Simulation summary

PBE predicts that Co6 Mo1 W1 (space group P-6m2) has a magnetic moment per atom of 0.23 μ_B/atom.
PBEsol gives B19 TiAu a magnetic moment per atom of 0.39 μ_B/atom.
PBE predicts that Ag1 S2 Ti1 (space group R3m) (same cell size and shape as AgZrS2) has a magnetic moment per atom of 0.22 μ_B/atom.
PW91 predicts that Co3O4 (space group Fd-3m) (+2.4% biaxial strain in the (111) plane, other dimensions held) has a magnetic moment per atom of 0.00 μ_B/atom.
PBE predicts that PtNi3 (space group Pmmm) has a magnetic moment per atom of 0.59 μ_B/atom. Experimentally, Ni0.75Pt0.25 (alloy) has a saturation moment per atom of 0.44 μB.
PBE gives MnFe6Pt2Pd (space group P4mm) a magnetic moment per atom of 1.67 μ_B/atom.
PBE predicts that Cr2 F8 In1 Li1 (space group I422) ((001)-plane biaxial strain: +1.2%) has a magnetic moment per atom of 0.67 μ_B/atom.
PBE predicts that Fe7 Pd1 (space group Cmmm) has a magnetic moment per atom of 2.14 μ_B/atom.